Calculated properties

Within optB88-vdW//rev-vdW-DF2, H transfer to the surface (SiH3CH3* → SiH2CH3* + H*) on the Si-terminated NbSi2(10-12) slab with a preadsorbed Br layer of 6.5 atoms nm⁻² (1.53 nm² cell) (remark: the same calculation in rev-vdW-DF2 missed its lab check on clean surfaces' barriers; the surface itself rearranges; an adsorbed state may be short-lived) is found to have an E_TS − E_IS, with the adsorbed reactant as initial state of 0.88 eV.
Within rev-vdW-DF2, the decomposition of N(CH3)2* into CH3NCH2* and H* over the Mo/Si-terminated (110) facet of MoSi2 in its tetragonal phase (remark: this method missed its lab check) is found to have an E_TS − E_IS, with the adsorbed reactant as initial state of 0.93 eV.
Within RPBE//rev-vdW-DF2, the reaction SiH2C(CH3)(NCH3)2* → Me-amd* + SiH2* on Ni/Si-terminated NiSi(010) (axes b < a < c) (Me-amd: N,N'-dimethylacetamidinate) is found to have an E_TS − E_IS, with the adsorbed reactant as initial state of 0.23 eV.
the surface step Cu(CF2C(O)CHC(CF3)O)* → Cu* + CF2C(O)CHC(CF3)O* on the Al/Cu-terminated η2-CuAl(001) surface (axes b < c < a) was studied in RPBE//rev-vdW-DF2 (remark: DFT didn't follow the whole path), where its E_TS − E_IS, with the adsorbed reactant as initial state equals 0.36 eV.
Within r²SCAN+rVV10//rev-vdW-DF2, the reaction Ni(CH2CHCH2)(Cp)* → Ni(CH2CHCH)(Cp)* + H* on Al/Ni-terminated NiAl(110) precovered with 10.7 H per nm² (0.94 nm² cell) (remark: the same calculation in rev-vdW-DF2 missed its lab check on clean surfaces' barriers; the barrier may be too high, as the path starts above the reactants' lowest state) is found to have an E_TS − E_IS, with the adsorbed reactant as initial state of 1.32 eV, an E_TS relative to the gas-phase reactant of 0.71 eV and an E_TS(covered) − E_TS(clean), both relative to the gas phase of 0.48 eV.
Within optB88-vdW//rev-vdW-DF2, the reaction Al(N(CH3)2)2(EtCp)* → Al(N(CH3)2)(EtCp)* + N(CH3)2* on Al/Ru-terminated RuAl(110) (remark: the same calculation in rev-vdW-DF2 missed its lab check; an adsorbate's ring lies on the surface, and has nearly left its metal) is found to have an E_TS − E_IS, with the adsorbed reactant as initial state of 1.27 eV.
Within RPBE//rev-vdW-DF2, the reaction Ru(dmbd)(CO)3* → Ru(CH3C(CH2)C(CH2)CH2)(CO)3* + H* on Ru(10-15) (dmbd: 2,3-dimethylbutadiene) (remark: it probably has a faster way to split) is found to have an E_TS − E_IS, with the adsorbed reactant as initial state of 0.64 eV and an E_TS relative to the gas-phase reactant of -1.25 eV.
Within RPBE//rev-vdW-DF2, the reaction Rh(EtCp)(cod)* → Rh(cyclo[C(CHCH3)CHCHCHCH])(cod)* + H* on Rh(211) precovered with 7.9 O per nm² (1.78 nm² cell, cod: 1,5-cyclooctadiene) (remark: the barrier may be too high, as the path starts above the reactants' lowest state; the surface itself rearranges; the layer rearranges into a higher form than its reference, and a lower one may exist; the reactant is unbound in this method, so this means little) is found to have an E_TS − E_IS, with the adsorbed reactant as initial state of 1.62 eV.